DFT results

At the r2SCAN+rVV10 level, a 5-atom Sb cluster on bare rutile TiO2(110) (unreacted with the surface) (remark: this method missed its lab check; depends on the slab's thickness) shows a ΔE(upright or heaped − flat-lying) of -0.68 eV.